DFT results

- RbSnCl2I in P-1, neutral interstitial Rb, pure-element reservoirs, 30-atom supercell: r²SCAN formation energy -0.61 eV
- Rb2PdI6 in Fm-3m, Cs atom occupying a Rb lattice site, substituted fraction x = 1/8: r²SCAN cell parameter a 11.36 Å, average bond length at the dopant site (12 nearest neighbors) 4.054 Å, change in average atomic volume 0.611 %